Calculated properties

HSE06 predicts that the (P_Si–Zr_Si) defect complex in quartz (SiO₂) in P3₂21 (charge 0, spin 1/2, about C1 symmetry, nucleus: Si with 4 O at 1.60 to 1.63 Å, 3.0 Å from the atom with the most spin) (remark: this charge is never the stable one; the isotropic part lacks core polarization) has an isotropic HFCC of ²⁹Si of -7.39 MHz and an A_dip(²⁹Si) (A∥ = A_iso + 2A_dip) of -0.64 MHz.
r²SCAN+rVV10 predicts that a Si atom (bonded to 3 Cl and Si, and to 2 O of the surface) of intact adsorbed Si2Cl6 on a-HfO₂ with OH coverage of 6.7 nm⁻² (adsorbed at an areal density of 0.84/nm²) (remark: one small patch, and a learned potential made the glass; at best metastable, as a reacted form is lower) has a shortest Si–Cl bond length of 2.21 Å, a largest bond length d(Si–Cl) of 2.38 Å, a Si–Si bond length of 2.37 Å, a shortest adsorbate–surface Si–O distance of 1.76 Å, a longest Si–O bond length to the surface of 1.81 Å and a height above the topmost non-hydrogen atom of the adsorbate-free surface of 0.1 Å.
harmonic transition-state theory on optB88-vdW//rev-vdW-DF2 gives the MoO₂Cl–Cl bond-breaking step MoO₂Cl₂* → MoO₂Cl* + Cl* on Si-terminated t-MoSi₂(112) with 4.0 N(CH₃)₂ nm⁻² preadsorbed (slab cell with a surface area of 1.24 nm²) (remark: the same calculation in rev-vdW-DF2 missed its lab check on clean surfaces' barriers; the saddle has no imaginary mode on a rigid slab; the surface itself rearranges; any barrier to entering the layer is left out; may be too fast, as any rise to the separated fragments isn't counted) a log10 of the reactive sticking probability at 300 °C, assuming no blocking by the layer of 0.0.
PBEsol on HSE06 geometries gives Ag on Si's site in diamond cubic Si in Fd-3m (charge +1, spin 1, about Cs symmetry, nucleus: Si with 3 Si at 2.33 to 2.35 Å and 1 Ag at 2.49 Å, with the most spin) (remark: the ground state is unsure) a Voronoi spin population of the atom of 0.249 electrons.
DD-PBE0 on HSE06 geometries predicts that B on Al's site next to Hf on Al's site in wurtzite AlN in P63mc (charge 0, spin 1/2, about C1 symmetry, nucleus: Al with 4 N at 1.89 to 1.90 Å, 5.33 Å from the atom with the most spin) has a quadrupole coupling constant CQ(²⁷Al) of 1.46 MHz and a Voronoi spin population of the atom of 0.011 electrons.
ωB97M-V with measured sublimation enthalpies gives the reaction MoOCl4(g) + 4/3 Al(CH3)3(g) → Mo(s) + 4/3 AlCl3(g) + CO(g) + 3/2 H2(g) + 3 CH3(g) (remark: this method missed its lab check) a ΔH_rxn(298 K) of 1.49 eV.
HSE06 predicts that the Co_Hf defect in ordered Hf₀.₅Zr₀.₅O₂ in Pc (polar orthorhombic phase, Hf and Zr in alternate (001) planes, charge -2, spin 3/2, about C1 symmetry, nucleus: O with 2 Zr at 1.98 to 2.08 Å and 1 Co at 2.13 Å, 2.13 Å from the atom with the most spin, mean of 2 alike) has a smallest-magnitude principal value of the ¹⁷O hyperfine tensor of -8.04 MHz, an oxygen-17 hyperfine interaction tensor eigenvalue with the middle absolute value of -8.60 MHz, a ¹⁷O A-tensor eigenvalue of largest magnitude of -15.1 MHz and a core correction A1c to the ¹⁷O Fermi-contact hyperfine coupling of 1.26 MHz.
PBEsol ΔSCF on r²SCAN+rVV10 geometries gives a C atom (in C9H17N2Zr; bonded to 3 H and N; one of 4 alike) of the adsorbed product of the step O-H* + ZrCp(NMe2)3 → O-Zr(C5H5)(NMe2)2* + HNMe2 on α-Al₂O₃(0001) after hydroxylation, with 5.1 OH/nm² in terminal and 5.1 OH/nm² in bridging positions (adsorbed at an areal density of 0.73/nm²) (remark: its lab check passed, but had no case like this; the product may have lower forms) a C 1s binding energy (referenced to the vacuum level of the adsorbate-free surface, calibrated to one measured line) of 291.58 eV.
r²SCAN+rVV10//rev-vdW-DF2 predicts that the reaction Hf(NH2)Br* → HfBr* + NH2* on Hf/N-terminated HfN(100) (remark: the same calculation in rev-vdW-DF2 missed its lab check) has a forward activation barrier from the adsorbed reactant of 1.64 eV.
r²SCAN on HSE06 geometries predicts that the (F_O–N_O) defect complex in monoclinic ZrO₂ (charge +1, spin 1/2, on the O site with 3 Zr at a mean 2.09 Å and the O site with 3 Zr at a mean 2.09 Å, about C1 symmetry, nucleus: Zr with 5 O at 2.05 to 2.22 Å, 1 N at 2.13 Å and 1 F at 2.35 Å, 2.13 Å from the atom with the most spin) (remark: this charge is never the stable one) has a Voronoi spin population of the atom of -0.007 electrons.
r²SCAN+rVV10 gives the band of the symmetric C-H stretch of CH3 bonded to O (one mode per cell) at the reacting site before the step OMe* → H2C=O* + H* (earlier: OMe is adsorbed alone) on adsorbate-free Ru(0001) (1.0 nm² per periodic cell) a mean bond length ⟨r⟩ of the stretching bonds of 1.093 Å and a longitudinal interatomic force constant (Cartesian IFC) of the bond of 30.0 eV/Å².
ωB97M-V without VV10//ωB97X-D3(BJ) predicts that gaseous P(NH2)(OtBu)2 (name: aminobis(tert-butoxy)phosphine) has a permanent dipole moment (PDM) of 0.55 D.
r²SCAN ΔSCF on r²SCAN+rVV10 geometries predicts that a C atom (bonded to H and 2 C, and to W of the surface; one of 2 alike) of intact adsorbed benzotriazole on adsorbate-free W(110) (adsorbed at an areal density of 0.88/nm²) (remark: not checked against measurements) has a core-level C 1s binding-energy shift (relative to C bonded to H and 2 C in gaseous benzotriazole, a mean over 2 such atoms, after adding the adsorbate-free surface's work function) of -1.68 eV, an initial-state part of the C 1s shift (relative to C bonded to H and 2 C in gaseous benzotriazole, a mean over 2 such atoms, after adding the adsorbate-free surface's work function) of 1.00 eV and a final-state (screening) part of the C 1s shift (relative to C bonded to H and 2 C in gaseous benzotriazole, a mean over 2 such atoms, after adding the adsorbate-free surface's work function) of -2.68 eV.
DLPNO-CCSD(T)/CBS//B3LYP-D4 plus ωB97M-V/SMD solvation gives the aqueous oxidation of the Si-Si bond of SiH(SiH3)F-SiH3 (a cluster model of silicon) by H2O2 with HF (3 further explicit waters, etchant at 1 mol/L, its parts already together, multistep oxidation) (remark: this method missed its lab check) a Gibbs free energy barrier at 25 °C (largest rise from the reactants or any preceding minimum) of 87.6 kJ mol⁻¹ and a common logarithm of the transition-state theory (TST) rate per bond per second with 1 molar pre-associated etchant at 25 °C of -2.6.
r2SCAN gives an AlGaSe₂Te monolayer of the α-In₂Se₃ structure type, stacked Se-Al-Te-Ga-Se upward from the bottom (reversed form (fourfold metal above) on the polar form's lattice, polar form being the one with its fourfold metal below) (remark: not checked against measurements; the polar form is unstable) a step in the planar-averaged electrostatic potential, upper vacuum minus lower of 1.399 V.
r2SCAN predicts that an O atom (bonded to 3 Ga; 3.76 Å from the defect) at interstitial H (charge +1; as a hydroxyl; nearest metals Ga at 2.5 Å, Zn at 2.6 Å, Zn at 2.7 Å, Ga at 2.8 Å and Zn at 3.0 Å) in non-crystalline Ga-Zn oxide of metal composition Ga:Zn = 1:2 (remark: not checked against measurements; a learned potential made the glass; includes a lasting rearrangement of the glass; without the cell's charged background, about 0.2 eV higher per unit of positive charge; with the core hole its sign may differ) has an O 1s XPS binding energy shift (initial-state approximation) referenced to the mean of all O sites in the defect-free film of 0.10 eV and an initial-state O 1s core-level binding energy shift relative to the same atom in the defect-free structure of -0.07 eV.
r²SCAN molecular dynamics gives the recoil ejection of F from the surface of p(2×2)-reconstructed Ge(100) slab (initially adsorbate-free, tilted dimers) with F added at a surface density of 4.7 nm⁻² (1.28 nm² slab at 0 K, outermost F launched along the outward normal, 1 bond to substrate Ge) (remark: this method missed its lab check on differences between elements' cohesive energies) a recoil ejection threshold of 5.10 eV and a ratio of threshold recoil energy to frozen-atom removal energy of 1.09.
binary-encounter-Bethe (BEB) theory on Hartree-Fock orbitals with an ωB97M-V threshold gives gaseous LaCl3(NMe3) (name: trichloro(trimethylamine)lanthanum) (remark: not checked against measurements) a Maxwellian-averaged ionization rate coefficient at an electron temperature of 2 eV of 4.3e-16 m³/s, a Maxwellian-averaged ionization rate coefficient at an electron temperature of 3 eV of 4.2e-15 m³/s, a Maxwellian-averaged ionization rate coefficient at an electron temperature of 5 eV of 3e-14 m³/s and a Maxwellian-averaged ionization rate coefficient at an electron temperature of 10 eV of 1.6e-13 m³/s.
PBE0-D3(BJ)/SMD//B3LYP-D4 predicts that the aqueous-phase hydrolysis of the Ge-Si linkage by H₃O⁺ in the Ge(SiH₃)₂(OH)-SiH₃ cluster representing SiGe (cluster + 3 explicit waters, 1 mol dm⁻³ etchant, competing non-lowest path, dissociative) (remark: this method missed its lab check; rough, as a constrained structure stands in for a saddle; probably too high, as the hydronium must stay beside the bond; ωB97M-V's barriers for Ge and SiGe are far above those from measured etch rates) has a Gibbs free energy barrier at 25 °C (largest rise from the reactants or any preceding minimum) of 185.7 kJ mol⁻¹.
rev-vdW-DF2 on r²SCAN+rVV10 geometries predicts that the reaction Si-O + H2 → Si-H + H-O of one molecule with one Si-O bond in ZrSiO₄ (amorphous) (for cleavage of one typical Si–O bond of length 1.67 Å, Si center bound to 4 O, departing O bound to 1 Si and 2 Zr, angles at O of 126° and 129° to the bond) (remark: barely checked against measurements; a learned potential made the glass; probably about 0.2 eV too low, to judge by coupled cluster on molecules; the search is unsure in glasses with a metal; includes the molecule's move from another atom, where it may react more easily) has a ΔE‡ relative to the molecule's lowest minimum beside the bond of 2.13 eV.
transition-state theory on RPBE//r²SCAN+rVV10 gives the reaction SiH4 → SiH3* + H* (dissociative adsorption) on adsorbate-free Al(111) (in-plane supercell area 1.10 nm²) (remark: r2SCAN+rVV10 missed its lab check on barriers; a barrierless path may exist; a higher saddle may lie on the way) a log10 of the reaction rate per free site in s⁻¹ from the gas at 1 Torr and 100 °C of -9.6, a log10 of the reaction rate per free site in s⁻¹ from the gas at 1 Torr and 200 °C of -6.9, a log10 of the reaction rate per free site in s⁻¹ from the gas at 1 Torr and 300 °C of -5.1 and a log10 of the reaction rate per free site in s⁻¹ from the gas at 1 Torr and 400 °C of -3.8.
harmonic transition-state theory on optB88-vdW//rev-vdW-DF2 predicts that the elementary step Rh(acac)(CO)₂* → Rh(CH₃C(O)CHC(CH₂)O)(CO)₂* + H* on O-precovered Rh(211) (7.9 O/nm²) (1.78 nm² cell, acac: acetylacetonate) (remark: the same calculation in rev-vdW-DF2 missed its lab check on clean surfaces' barriers; the surface itself rearranges; the layer rearranges into a higher form than its reference, and a lower one may exist; may be too fast, as any rise to the separated fragments isn't counted) has a log10 k_fwd (s⁻¹) at 200 °C of 0.5, a log10 k_fwd (s⁻¹) at 300 °C of 2.5 and a log10 k_fwd (s⁻¹) at 400 °C of 3.9.
HSE06 gives the (N_O–V_Zn) defect complex in monoclinic InGaZnO₄ in P2/m (ordered cation arrangement, on O coordinated by 3 In and 1 Zn at 2.12 Å on average, and after one-electron capture on O coordinated by 2 Ga and 2 Zn at 1.99 Å on average, magnetization 0 μB in charge state +3, 1 μB in charge state +2) (remark: it has rearranged away from the named sites; the same atoms are lower as another defect; such values missed their lab check) an energy released on relaxing charge state +3 from the equilibrium geometry of charge state +2 to its own of 1.44 eV, a dimensionless Huang–Rhys coupling constant S for the defect relaxing in charge state +3 from its charge +2 geometry of 42, an effective phonon energy ħΩ in charge state +3, along the +3/+2 configuration coordinate of 31 meV and an effective phonon energy ħΩ in charge state +2, along the +3/+2 configuration coordinate of 35 meV.
LAK + Boltzmann transport with a constant mean free path gives CaCu9Cd2 in P4/mbm (r2SCAN structure) (remark: the same calculation in r2SCAN missed its lab check) an ordinary RH at 295 K (H ∥ a, low-field limit, negative if electron-like) of -0.994 ×10⁻¹⁰ m³/C, an ordinary weak-field Hall coefficient at 295 K with the field along the c axis (negative for electron-like carriers) of -2.44 ×10⁻¹⁰ m³/C and an ordinary ⟨RH⟩ (295 K, B → 0, orientation average) of -1.47 ×10⁻¹⁰ m³/C.